| compound | case | method | remark | segregation energy from the same sort of site in bulk MoSi2 (negative if bound) (most stable site) [eV] |
|---|---|---|---|---|
| Cu substituting for Mo at the (112)[1-10] symmetric tilt grain boundary in C11b MoSi2 | 1.22 solute atoms per nm² | r2SCAN | not checked against measurements | -0.65 |